We ran DFT (r2SCAN) on niobium nitride (Nb₂₇N) [I4/mmm, #139] (no spin) and found that its formation enthalpy is -0.10 eV atom⁻¹.

We ran DFT (r2SCAN) on rock salt BaO [Fm3̄m, #225] and found that its formation enthalpy is -2.77 eV atom⁻¹. Measurements on it find a formation enthalpy of -548 kJ/mol (298.15 K).

When Ba2Ge5Si3O18 [P-6] is calculated with DFT (r2SCAN), the formation enthalpy is -2.47 eV atom⁻¹.

When barium thorium oxide (Ba₂ThO₄) [Pbca, #61] is calculated with DFT (r2SCAN), the formation enthalpy is -3.37 eV atom⁻¹.

When SiS [Cmcm, #63] is calculated with hybrid DFT (HSE06), the formation enthalpy is -0.48 eV atom⁻¹.

We ran DFT (r2SCAN) on Rh16W7MoO48 [Fmmm] and found that its formation enthalpy is -1.52 eV atom⁻¹.

We ran DFT (r2SCAN) on Ga₃₆ON₃₆ [Cm, #8] (no spin) and found that its formation enthalpy is -0.62 eV atom⁻¹.

We ran DFT (r2SCAN) on bismuth titanium oxide (Bi₂TiO₅) [Cmc2₁, #36] and found that its formation enthalpy is -2.01 eV atom⁻¹.

When Al₃₁BSb₁₆P₁₆ [C2, #5] is calculated with HSEsol, the formation enthalpy is -0.42 eV atom⁻¹.

We ran r²SCAN+rVV10 on Bi₃AsTe₆ [P2₁/m, #11] and found that its formation enthalpy is -0.14 eV atom⁻¹.

When the Sm-Rh compound SmRh₃ [Pm3̄m, #221] is calculated with DFT (r2SCAN), the formation enthalpy is -0.43 eV atom⁻¹.

When LiHfON [I41md] is calculated with r²SCAN+rVV10, the formation enthalpy is -2.41 eV atom⁻¹.

We ran DFT (r2SCAN) on the Dy-Pt-In compound DyPtIn [P6̄2m, #189] and found that its formation enthalpy is -1.15 eV atom⁻¹.

When the W-Ni compound WNi₃ [Pmmn, #59] is calculated with DFT (r2SCAN), the formation enthalpy is -0.07 eV atom⁻¹.

We ran r²SCAN+rVV10 on tungsten oxide (WO₃) [R3c, #161] and found that its formation enthalpy is -2.32 eV atom⁻¹. When WO3 (monoclinic, P21/c) is measured, the formation enthalpy is -842.7 kJ/mol, or -2.184 eV/atom (298 K).

We ran DFT (r2SCAN) on lead zirconium oxide (PbZrO₄) [P2₁2₁2, #18] and found that its formation enthalpy is -2.32 eV atom⁻¹.